DFT results

a single Sb adatom at an A step (with a square microfacet) of Os(0001) by transition-state theory on PBEsol with r2SCAN+rVV10's prefactor (remark: the same calculation in r2SCAN+rVV10 missed its lab check on barriers) -> edge-diffusion jump rate per path along the base of the step at 25 °C 2.8 s⁻¹, edge-diffusion jump rate per path along the base of the step at 100 °C 740 s⁻¹, edge-diffusion jump rate per path along the base of the step at 250 °C 430000 s⁻¹, edge-diffusion jump rate per path along the base of the step at 400 °C 1.5e+07 s⁻¹
a single In adatom at an A step (with a square microfacet) of Ni(111) by transition-state theory on RPBE (remark: the same calculation in r2SCAN+rVV10 missed its lab check on barriers; only a scale, as the barrier is under 3 kT) -> edge-diffusion jump rate per path along the base of the step at 400 °C 1.3e+11 s⁻¹
a single Mg adatom at a B step (with a triangular microfacet) of Mg(0001) by transition-state theory on r2SCAN+rVV10 (remark: this method missed its lab check on barriers) -> edge-diffusion jump rate per path along the base of the step at 25 °C 8e+09 s⁻¹, edge-diffusion jump rate per path along the base of the step at 100 °C 2.5e+10 s⁻¹, edge-diffusion jump rate per path along the base of the step at 250 °C 9.5e+10 s⁻¹
isolated Nb adatom at the A-type step (square microfacet) of Pt(111) by transition-state theory on r2SCAN+rVV10 with PBEsol's prefactor (remark: this method missed its lab check on barriers; the adatom is metastable, as it's lower once it enters or rearranges the surface; the program warned about an electronic state; the slab's magnetism may be an artefact) -> edge-diffusion jump rate per path along the base of the step at 25 °C 0.00019 s⁻¹, edge-diffusion jump rate per path along the base of the step at 100 °C 0.38 s⁻¹, edge-diffusion jump rate per path along the base of the step at 250 °C 2200 s⁻¹, edge-diffusion jump rate per path along the base of the step at 400 °C 260000 s⁻¹
isolated Mg adatom at the A-type step (square microfacet) of Ir(111) by transition-state theory on r2SCAN+rVV10 (remark: this method missed its lab check on barriers) -> edge-diffusion jump rate per path along the base of the step at 25 °C 220000 s⁻¹, edge-diffusion jump rate per path along the base of the step at 100 °C 6.8e+06 s⁻¹, edge-diffusion jump rate per path along the base of the step at 250 °C 3.4e+08 s⁻¹, edge-diffusion jump rate per path along the base of the step at 400 °C 3e+09 s⁻¹
isolated Ag atom adsorbed at the B-type ledge of Rh(111) (triangular microfacet geometry) by transition-state theory on r2SCAN+rVV10 with PBEsol's prefactor (remark: this method missed its lab check on barriers; the slab's magnetism may be an artefact) -> edge-diffusion jump rate per path along the base of the step at 25 °C 150000 s⁻¹, edge-diffusion jump rate per path along the base of the step at 100 °C 3.9e+06 s⁻¹, edge-diffusion jump rate per path along the base of the step at 250 °C 1.7e+08 s⁻¹, edge-diffusion jump rate per path along the base of the step at 400 °C 1.3e+09 s⁻¹
isolated Fe adatom at the A-type step (square microfacet) of Ag(111) by transition-state theory on PBEsol with r2SCAN+rVV10's prefactor (remark: the same calculation in r2SCAN+rVV10 missed its lab check on barriers) -> edge-diffusion jump rate per path along the base of the step at 25 °C 300000 s⁻¹, edge-diffusion jump rate per path along the base of the step at 100 °C 7.9e+06 s⁻¹, edge-diffusion jump rate per path along the base of the step at 250 °C 3.3e+08 s⁻¹, edge-diffusion jump rate per path along the base of the step at 400 °C 2.6e+09 s⁻¹
a single Mg adatom at a B step (with a triangular microfacet) of Hf(0001) by transition-state theory on RPBE with PBEsol's prefactor (remark: the same calculation in r2SCAN+rVV10 missed its lab check on barriers; the program warned about an electronic state) -> edge-diffusion jump rate per path along the base of the step at 25 °C 4.7e+07 s⁻¹, edge-diffusion jump rate per path along the base of the step at 100 °C 4.3e+08 s⁻¹, edge-diffusion jump rate per path along the base of the step at 250 °C 5.4e+09 s⁻¹, edge-diffusion jump rate per path along the base of the step at 400 °C 2.2e+10 s⁻¹
a single Pd adatom at an A step (with a square microfacet) of Zn(0001) by transition-state theory on RPBE (remark: the same calculation in r2SCAN+rVV10 missed its lab check on barriers; the adatom is metastable, as it's lower once it enters or rearranges the surface; the prefactor is assumed, and may be tenfold off) -> edge-diffusion jump rate per path along the base of the step at 25 °C 7.4e+09 s⁻¹, edge-diffusion jump rate per path along the base of the step at 100 °C 3.6e+10 s⁻¹, edge-diffusion jump rate per path along the base of the step at 250 °C 2.3e+11 s⁻¹
isolated Sn atom adsorbed at the B-type ledge of Ti(0001) (triangular microfacet geometry) by transition-state theory on PBEsol (remark: the same calculation in r2SCAN+rVV10 missed its lab check on barriers; the adatom is metastable, as it's lower once it enters or rearranges the surface; only a scale, as the barrier is under 3 kT) -> edge-diffusion jump rate per path along the base of the step at 100 °C 9.5e+10 s⁻¹, edge-diffusion jump rate per path along the base of the step at 250 °C 2.2e+11 s⁻¹, edge-diffusion jump rate per path along the base of the step at 400 °C 3.5e+11 s⁻¹
a single Mo adatom at an A step (with a square microfacet) of Re(0001) by transition-state theory on r2SCAN+rVV10 (remark: this method missed its lab check on barriers) -> edge-diffusion jump rate per path along the base of the step at 25 °C 1.4 s⁻¹, edge-diffusion jump rate per path along the base of the step at 100 °C 420 s⁻¹, edge-diffusion jump rate per path along the base of the step at 250 °C 280000 s⁻¹, edge-diffusion jump rate per path along the base of the step at 400 °C 1e+07 s⁻¹
isolated Cu adatom at the A-type step (square microfacet) of Pd(111) by transition-state theory on PBEsol (remark: the same calculation in r2SCAN+rVV10 missed its lab check on barriers) -> edge-diffusion jump rate per path along the base of the step at 25 °C 18000 s⁻¹, edge-diffusion jump rate per path along the base of the step at 100 °C 890000 s⁻¹, edge-diffusion jump rate per path along the base of the step at 250 °C 7.5e+07 s⁻¹, edge-diffusion jump rate per path along the base of the step at 400 °C 8.7e+08 s⁻¹
a single Al adatom at a B step (with a triangular microfacet), with Ag in every second site of its edge, of Al(111) by transition-state theory on RPBE with r2SCAN+rVV10's prefactor (remark: the same calculation in r2SCAN+rVV10 missed its lab check on barriers; the adatom is metastable, as it's lower once it enters or rearranges the surface; the added element's arrangement is assumed) -> edge-diffusion jump rate per path along the base of the step at 25 °C 1.2e+07 s⁻¹, edge-diffusion jump rate per path along the base of the step at 100 °C 1.6e+08 s⁻¹, edge-diffusion jump rate per path along the base of the step at 250 °C 2.8e+09 s⁻¹, edge-diffusion jump rate per path along the base of the step at 400 °C 1.4e+10 s⁻¹
single Zr atom adsorbed at a close-packed step of W(110) by transition-state theory on r2SCAN+rVV10 (remark: this method missed its lab check on barriers; the slab's magnetism may be an artefact) -> edge-diffusion jump rate per path along the base of the step at 25 °C 300 s⁻¹, edge-diffusion jump rate per path along the base of the step at 100 °C 30000 s⁻¹, edge-diffusion jump rate per path along the base of the step at 250 °C 5.5e+06 s⁻¹, edge-diffusion jump rate per path along the base of the step at 400 °C 9.9e+07 s⁻¹
single Ta adatom at a close-packed step of fcc Co(100) by transition-state theory on r2SCAN+rVV10 with RPBE's prefactor (remark: this method missed its lab check on barriers; the adatom is metastable, as it's lower once it enters or rearranges the surface) -> edge-diffusion jump rate per path along the base of the step at 25 °C 8.9e+06 s⁻¹, edge-diffusion jump rate per path along the base of the step at 100 °C 1e+08 s⁻¹, edge-diffusion jump rate per path along the base of the step at 250 °C 1.7e+09 s⁻¹, edge-diffusion jump rate per path along the base of the step at 400 °C 7.9e+09 s⁻¹
single Ni atom adsorbed at a close-packed step of Nb(110) by transition-state theory on PBEsol (remark: the same calculation in r2SCAN+rVV10 missed its lab check on barriers) -> edge-diffusion jump rate per path along the base of the step at 25 °C 97000 s⁻¹, edge-diffusion jump rate per path along the base of the step at 100 °C 3.1e+06 s⁻¹, edge-diffusion jump rate per path along the base of the step at 250 °C 1.6e+08 s⁻¹, edge-diffusion jump rate per path along the base of the step at 400 °C 1.4e+09 s⁻¹